Calculated properties

* m-hafnium oxide, substitutional aluminum on the hafnium site paired with interstitial hydrogen, net magnetization 1 μB (q = -1), 0 μB (q = -2), metastable geometry for q = -2: DD-r2SCAN (remark: one charge is never the lowest (negative U); a lower electronic state was found; depends on the cell's size; such barriers missed their lab check, and real ones can be far lower) classical electron capture barrier at charge -1 from the configuration coordinate diagram 0.08 eV, electron capture barrier from Marcus theory (initial charge state -1) 0.09 eV
* beta-silicon nitride, nitrogen antisite on the silicon site, net magnetization 1 μB (q = -2), 0 μB (q = -3): DFT-HSE06 (remark: the carrier changes its orbital on the way; such barriers missed their lab check, and real ones can be far lower) classical electron capture barrier at charge -2 from the configuration coordinate diagram 0.01 eV, electron capture barrier from Marcus theory (initial charge state -2) 0.00 eV, Marcus-theory energy barrier to hole capture, initial charge -3 0.55 eV
* alpha-quartz silica (P3_221), substitutional phosphorus on the silicon site paired with an oxygen vacancy, net magnetization 0 μB (q = +3), 1 μB (q = +2), metastable geometry for q = +3: DFT-r2SCAN (remark: the pair isn't bound at some charges; an unsure charge correction; the carrier changes its orbital on the way; one charge would lose its carrier to a band; from an extrapolated curve; such barriers missed their lab check, and real ones can be far lower) classical electron capture barrier at charge +3 from the configuration coordinate diagram 0.83 eV, electron capture barrier from Marcus theory (initial charge state +3) 1.80 eV, Marcus-theory energy barrier to hole capture, initial charge +2 0.99 eV
* 4H-SiC (P63mc), Ag on Si's site, on the hexagonal site of Si, net spin 2 μB at charge -1 and 1 μB at charge -2: DFT-r2SCAN (remark: the spin is unsure; from an extrapolated curve; such barriers missed their lab check, and real ones can be far lower) classical electron capture barrier at charge -1 from the configuration coordinate diagram 0.45 eV